First-principles data

| formula | symmetry | case | method | remark | result | measured |
|---|---|---|---|---|---|---|
| CoSb2O3Br2 | - | sulfur at the oxygen position (site 2 of 2) in a sheet, substituted fraction x = 1/12 | HSE06 hybrid DFT | not the ground state | theoretical maximum gap around the Fermi energy 3.287 eV; theoretical highest occupied to lowest unoccupied eigenvalue gap 3.287 eV; net spin magnetisation per cell 12 μB; maximum atom-resolved spin moment 2.627 μB | - |
| sapphire (Al2O3) | - | iron at the aluminum position, substituted fraction x = 1/16 | HSE06 hybrid DFT | doubtful: two programs disagree under PBEsol | theoretical maximum gap around the Fermi energy 4.110 eV; theoretical highest occupied to lowest unoccupied eigenvalue gap 4.110 eV; net spin magnetisation per cell 5 μB; maximum atom-resolved spin moment 4.212 μB | undoped Al2O3 (α, R-3c): band gap = 8.8 eV (direct) |
| AgBiF4 | I41md, No. 109 | tin at the bismuth position, substituted fraction x = 1/4 | HSE06 hybrid DFT | doubtful: a hybrid seldom loses a moment, so this one has probably kept a false state from its start | theoretical maximum gap around the Fermi energy 2.434 eV; theoretical highest occupied to lowest unoccupied eigenvalue gap 0.000 eV; net spin magnetisation per cell 0.000 μB; maximum atom-resolved spin moment 0.000 μB | - |
| BiTlF6 | R-3, No. 148 | - | DD-RSH-CAM | - | theoretical maximum gap around the Fermi energy 5.866 eV; theoretical highest occupied to lowest unoccupied eigenvalue gap 5.866 eV | - |